According to DFT (PBEsol), the Pb_Ga defect (site 2 of 4) in Ca3Ga8 [C2/m, No. 12] (1 in 24) has a density of states within about 0.4 eV of the Fermi level of 0.325 states/eV per atom.
According to DFT (PBE), the Ge_As defect in ordered Rb0.5K0.5AsF6 [P-1, No. 2] (1 in 4) (remark: doubtful) has a net spin moment of the cell of 0.000 μB and a largest spin moment on one atom of 0.000 μB.
At the SCAN level, HfTiO4 [I41/a] (remark: doubtful: it includes the strain energy of another functional's geometry) shows an energy of mixing from HfO2 and TiO2 in the P42/nmc structure of -56.08 meV/atom.
According to RPBE, ZrSSe [Imma] (remark: doubtful: the gap is so narrow that the bands may be crossed or inverted) has a calculated band gap of 0.1 eV. When ZrSSe (P-3m1) is measured, the band gap is 1.46 eV (single crystal, n-type, approximate).
At the DFT (PBEsol) level, W2MoC3 [Cm] shows a density of states within about 0.4 eV of the Fermi level of 0.178 states/eV per atom.
According to DFT (PBEsol), a (010) slab of HfSnO4 (about 7 Å thick ({100} on the underlying tetragonal axes)) has a lattice constant a of 5.770 Å, a lattice constant b of 5.788 Å, a mean distance to the nearest neighbour of 1.999 Å and a height between the outermost atoms of 6.791 Å.
According to DFT (PBE), ordered In0.25Ga0.25Al0.5N [Pm, No. 6] has a static dielectric constant of 11.
According to PBE+D3(BJ), SnSiO4 [C2] (remark: doubtful) has a hole mass (harmonic mean over directions) of 5.870 m_e.